Calculated properties

Crystal & Symmetry & Case & Theory & Remark & Result \\
\hline
Ce2GaAl4Si & Amm2 & - & HSE06 & - & average volume per atom 19.3 Å^3/atom \\
CoGeMn$_{2}$ & P4/mmm & +1.5% isotropic strain within the (001) plane & HSE06 & doubtful: it relaxed to a cell whose proportions differ from the given one's by over 8% & electronic DOS in a window of about ±0.2 eV centered on the Fermi energy 0.285 states/eV per atom; spin polarisation near the Fermi level -9.69 %; largest single-site spin moment (m$_{max}$) 4.268 μB; total energy per atom referenced to zero strain 2.507 meV per atom; avg. in-plane stress (+ = tension) 1.896 GPa \\
Cu$_{3}$Mg & Pm$\bar{3}$m & - & EAM (force field) & without LO-TO splitting & highest optical phonon frequency at Γ 340 cm^-1 \\
Ge$_{2}$N$_{4}$Si & I$\bar{4}$2d & uniaxial [001] strain of +1% & HSE06 & - & mean lateral strain ε$_{lat}$ -0.355 % \\
Mg2MoO5 & C2 & - & HSE06+BSE & - & exciton binding energy (lowest direct state) 1.544 eV; lowest bright exciton energy 3.046 eV \\
Mo2STe3 & P3m1 & +2% biaxial strain in the (0001) plane & PBEsol+DMFT & - & largest paramagnetic-state d-shell local moment at long times 0.127 μB; largest instantaneous d-shell magnetic moment 1.801 μB; quasiparticle mass enhancement 1.153 \\
PdAu2In2 & P-3m1 & - & SCAN+rVV10 & doubtful: it includes the strain energy of another functional's geometry & E$_{form}$ -0.32 eV per atom \\
SnVF5 & Immm & spins alternating (110) planes & HSE06 & - & net spin moment 0.00 μ_B/atom \\
As$_{3}$SbTe$_{6}$ & P2$_{1}$/m & (001) biaxial strain, ε$_{∥}$ = +3.6%, ε$_{⊥}$ = 0 & PBEsol & doubtful: it relaxed to a cell whose proportions differ from the given one's by over 8% & computed direct gap E$_{g}$,dir 0.420 eV \\
CdPb$_{2}$S$_{4}$Sn & Cmmm & - & r2SCAN & - & density 6.509 g cm⁻³; ⟨d$_{NN}$⟩ 2.872 Å; cell parameter a 8.228 Å; cell parameter along the b axis 11.63 Å; cell parameter along the c axis 4.125 Å; average of the 6 shortest interatomic distances from the S site 2.912 Å \\
Al$_{7}$As$_{3}$P$_{2}$Sb$_{2}$ & R3m & - & r2SCAN & - & E$_{form}$ -0.50 eV per atom \\
LaMnSiN & P4/nmm & spins alternating (110) planes & r2SCAN & - & average volume per atom 16.1 Å^3/atom \\
ClNO & Pnma & P = 4 GPa & rVV10 & - & average volume per atom 15.1 Å^3/atom \\
CeNi$_{2}$P$_{2}$ & I4/mmm & (100) biaxial strain, ε$_{∥}$ = +1.6%, ε$_{⊥}$ = 0 & PBEsol & - & total energy per atom referenced to zero strain 7.779 meV per atom; avg. in-plane stress (+ = tension) 5.341 GPa \\
CCl$_{3}$F$_{3}$Si & C2/m & - & LDA & - & computed direct gap E$_{g}$,dir 6.075 eV \\
Co$_{2}$NiSi$_{2}$ & R3m & - & PET-OMat-S (machine-learned potential) & - & E$_{form}$ -0.42 eV per atom \\